DFT results

* orthorhombic Ni4TiSi3 (Cmm2): GGA-PBEsol DOS near E_F (about ±0.2 eV) 0.398 states/eV per atom, modulus of rigidity (Hill average) 58.38 GPa, isotropic Young's modulus in the Voigt–Reuss–Hill (VRH) scheme 158.6 GPa, VRH Poisson's ratio 0.358, polycrystalline longitudinal sound velocity 6.349 km s⁻¹, isotropic aggregate V_S 2.985 km s⁻¹
* rhombohedral Mg4RhPd2Ag (R-3m), +2% biaxial strain in the (0001) plane: r2SCAN meta-GGA atomic volume 16.4 A^3/atom
* Cu3Ag3In2 (R-3m), +3% biaxial strain in the (10-10) plane, other dimensions held: GGA-PBEsol average in-plane stress (σ_xx + σ_yy)/2 (tensile > 0) 6.170 GPa
* CsCl-type YSb (Pm-3m): MS2 (remark: doubtful) mean carrier speed at the Fermi energy 3.516 10⁵ m/s
* AlB2-type BaGa2: r2SCAN+SOC (remark: doubtful) mean carrier speed at the Fermi energy 3.472 10⁵ m/s
* alpha-Ga4GeO8 (C2/m), +3% uniaxial strain along [010]: GLLB-SC calculated direct gap E_g,dir 4.435 eV
* NiFeSb2O8 (Cmmm): SevenNet-0 (machine-learned potential) modulus of rigidity (Hill average) 58.47 GPa, isotropic Young's modulus in the Voigt–Reuss–Hill (VRH) scheme 152.6 GPa, VRH Poisson's ratio 0.305, polycrystalline longitudinal sound velocity 5.974 km s⁻¹, isotropic aggregate V_S 3.164 km s⁻¹, Debye temperature (elastic) 466.2 K
* tetragonal MgCu2SnS4 (P-42m): HSE06 hybrid DFT (remark: doubtful) effective mass of electrons 0.29 m_e
* C30H36Br2N2S4 (P-1): RS-DDH calculated electronic band gap 2.33 eV
* monoclinic Cd2SnGeP2As2 (C2): TASK calculated electronic band gap 1.02 eV
* hexagonal BaAu3Cu2 (P6/mmm): TM formation energy from the elements -0.25 eV atom⁻¹
* orthorhombic Ga4BPAs4 (Imm2), +2% biaxial strain in the (100) plane, other dimensions held: HSE06 hybrid DFT mean nearest-neighbor separation 2.369 Å, shortest Ga–X distance (X in the first shell) 2.405 Å, maximum distance from Ga to its first-shell neighbors 2.455 Å